Simulation summary

DFT-HSE06 run on SnGe4O9 (space group C2), (100) surface, O-terminated, with Ge (out of GeO), O (out of GeO) and O beneath, from the bulk band edges finished: electron affinity χ = 3.46 eV
DFT-HSE06 run on monoclinic HfO2 (space group P21/c), C on O's site next to interstitial F (remark: C_O–F_i(+4) can rearrange into a lower defect; C_O–F_i can rearrange into a lower defect) finished: magnetic moment (q = +4) = 1 Bohr magnetons
DFT-r2SCAN run on Ba13Ca2 (space group P-1), (023) surface, Ba13Ca2-terminated, with Ba13Ca2 beneath finished: surface formation energy = 0.32 J m⁻²
r2SCAN+U run on SrNi2V2O8 (space group I4_1cd), (110) surface, terminated by a half layer of O, with O (out of NiV2O4), NiV2O3 (out of NiV2O4), a half layer of O, O, Sr2Ni2O2, O and 2 O beneath finished: calculated surface bandgap Eg = 2.26 eV